Calculated properties

When the reaction Ir(cod)(Cp)* → Ir(cyclo[CCH2CH2CHCHCH2CH2CH])(Cp)* + H* on Ir(111) precovered with 5.6 CO per nm² (1.61 nm² cell, cod: 1,5-cyclooctadiene) is calculated with harmonic transition-state theory on RPBE//rev-vdW-DF2 (remark: may be too fast, as any rise to the separated fragments isn't counted; the reactant is unbound in this method, so this means little), the log10 of the rate constant of the forward reaction in s⁻¹ at 200 °C is -1.6, the log10 of the rate constant of the forward reaction in s⁻¹ at 300 °C is 1.0 and the log10 of the rate constant of the forward reaction in s⁻¹ at 400 °C is 2.8.
We ran harmonic transition-state theory on rev-vdW-DF2 on CH3C(O)2CHC(O)O(ads) → CH3C(O)2CHCO(ads) + O(ads) on the Rh(100) surface (remark: this method missed its lab check on barriers) and found that its log10 of the rate constant of the forward reaction in s⁻¹ at 200 °C is 2.9, its log10 of the rate constant of the forward reaction in s⁻¹ at 300 °C is 4.7, its log10 of the rate constant of the forward reaction in s⁻¹ at 400 °C is 6.1 and its log10 of the reverse rate constant in s⁻¹ at 300 °C, per site at unit coverages is 2.4.
We ran harmonic transition-state theory on r²SCAN+rVV10//rev-vdW-DF2 on the elementary step (CH3)3CNH2* → CH3C(CH2)(CH3)NH2* + H* on CH2CHCH2-covered Mo(110) with 2.7 preadsorbed CH2CHCH2 per nm² (simulation cell of 1.12 nm² in the surface plane) (remark: the same calculation in rev-vdW-DF2 missed its lab check on clean surfaces' barriers; may be too fast, as any rise to the separated fragments isn't counted) and found that its log10 of the rate constant of the forward reaction in s⁻¹ at 200 °C is 7.0, its log10 of the rate constant of the forward reaction in s⁻¹ at 300 °C is 7.9 and its log10 of the rate constant of the forward reaction in s⁻¹ at 400 °C is 8.6.
We ran harmonic transition-state theory on r²SCAN+rVV10//rev-vdW-DF2 on the reaction Ru(cyclo[CH2CHCHCHCHCH])(cymene)* → Ru(cymene)* + cyclo[CH2CHCHCHCHCH]* on Ru(10-11) (cymene: p-cymene) (remark: the same calculation in rev-vdW-DF2 missed its lab check on barriers; an adsorbate's ring lies on the surface, and has nearly left its metal; only an estimate, as no saddle converged) and found that its log10 of the rate constant of the forward reaction in s⁻¹ at 200 °C is 11.0, its log10 of the rate constant of the forward reaction in s⁻¹ at 300 °C is 11.3 and its log10 of the rate constant of the forward reaction in s⁻¹ at 400 °C is 11.5.
When CH3CH2CH2N(CH3)CH3* → CH3CHCH2N(CH3)CH3* + H* on θ-CuAl2(101) (Al/Cu-terminated) is calculated with harmonic transition-state theory on optB88-vdW//rev-vdW-DF2 (remark: the same calculation in rev-vdW-DF2 missed its lab check on barriers), the log10 of the rate constant of the forward reaction in s⁻¹ at 200 °C is -4.0, the log10 of the rate constant of the forward reaction in s⁻¹ at 300 °C is -1.1, the log10 of the rate constant of the forward reaction in s⁻¹ at 400 °C is 0.9, the log10 of the reverse rate constant in s⁻¹ at 300 °C, per site at unit coverages is 2.4 and the log10 of the reactive sticking probability at 300 °C is -8.4.
We ran harmonic transition-state theory on optB88-vdW//rev-vdW-DF2 on CHCHCHC* → CHCHCC* + H* on Al/Cu-terminated η2-CuAl(001) (axes b < c < a) (remark: the same calculation in rev-vdW-DF2 missed its lab check on barriers) and found that its log10 of the rate constant of the forward reaction in s⁻¹ at 200 °C is -4.8, its log10 of the rate constant of the forward reaction in s⁻¹ at 300 °C is -1.8, its log10 of the rate constant of the forward reaction in s⁻¹ at 400 °C is 0.4 and its log10 of the reverse rate constant in s⁻¹ at 300 °C, per site at unit coverages is 1.4.